We ran DFT-PBEsol on a single Al adatom on 1.5% biaxially tensile-strained Rh(111) and found that its distance to the nearest Rh atom (at the easiest hop's saddle) is 2.33 Å, its height above the clean surface's outermost atom (at the easiest hop's saddle) is 1.82 Å, its Bader charge (at the easiest hop's saddle) is 1.15 e and its magnitude of its Hirshfeld spin moment (at the easiest hop's saddle) is 0.00 μB.